| crystal | method | remark | result |
|---|---|---|---|
| rhombohedral CaPdF$_6$(01$\bar{1}$2) deposited on TiO$_2$(101) (I4$_1$/amd) | r2SCAN+rVV10 | - | work of separation per unit area 0.650 J/m2; shortest nearest-neighbor distance across the interface 2.19 Å; interface dipole potential 0.668 eV |
| Fm-3m Co2FeAl(110) on P-4m2 Ga2AsP(100) [zincblende (110)] | r2SCAN+rVV10 | this method failed a lab check: work of separation | work of separation per unit area 2.54 J/m2 |
| tetragonal RbN$_3$(100) deposited on tetragonal CuGaS$_2$(101) | r2SCAN+rVV10 | - | work of separation per unit area 0.496 J/m2; shortest nearest-neighbor distance across the interface 2.04 Å; interface dipole potential -1.83 eV |
| anti-ThCr2Si2-type Gd$_2$BiO$_2$(101) deposited on orthorhombic NiSi(111) | r2SCAN+rVV10 | - | work of separation per unit area 1.61 J/m2; shortest nearest-neighbor distance across the interface 2.00 Å; contact potential difference Φ(Gd$_2$BiO$_2$) − Φ(NiSi) -0.514 eV |
| orthorhombic PtSi(100) deposited on hexagonal AlN(10$\bar{1}$0) | r2SCAN+rVV10 | this method failed a lab check: work of separation | work of separation per unit area 2.20 J/m2 |
| trigonal Te(10$\bar{1}$0) deposited on cubic Ar(100) | r2SCAN+rVV10 | - | work of separation per unit area 0.119 J/m2; shortest nearest-neighbor distance across the interface 3.91 Å; interface dipole potential 0.0525 eV |
| C49 ZrSi$_2$(021) deposited on hexagonal PtSn(10$\bar{1}$0) | r2SCAN+rVV10 | - | work of separation per unit area 1.76 J/m2; shortest nearest-neighbor distance across the interface 2.36 Å; contact potential difference Φ(ZrSi$_2$) − Φ(PtSn) 0.341 eV |
| tetragonal CuInS$_2$(101) deposited on trigonal MgAl$_2$C$_2$(10$\bar{1}$1) | r2SCAN+rVV10 | - | work of separation per unit area 0.907 J/m2; shortest nearest-neighbor distance across the interface 1.90 Å; interface dipole potential 1.07 eV |
| monoclinic TaTe$_2$(20$\bar{1}$) deposited on monoclinic In$_2$Ge$_2$O$_7$(110) | r2SCAN+rVV10 | this method failed a lab check: work of separation | work of separation per unit area 0.383 J/m2 |
| cubic CaS(100) deposited on orthorhombic Ta$_3$N$_5$(001) | r2SCAN+rVV10 | - | work of separation per unit area 1.00 J/m2; shortest nearest-neighbor distance across the interface 2.42 Å; interface dipole potential -0.294 eV |
| hexagonal PtSn(10$\bar{1}$0) deposited on hexagonal Ru(10$\bar{1}$0) | r2SCAN+rVV10 | - | work of separation per unit area 3.46 J/m2; shortest nearest-neighbor distance across the interface 2.72 Å; contact potential difference Φ(PtSn) − Φ(Ru) -0.343 eV |
| cubic SrS(100) deposited on cubic Si(110), lattice match 2 | r2SCAN+rVV10 | - | work of separation per unit area 0.619 J/m2; shortest nearest-neighbor distance across the interface 2.26 Å; interface dipole potential -2.33 eV |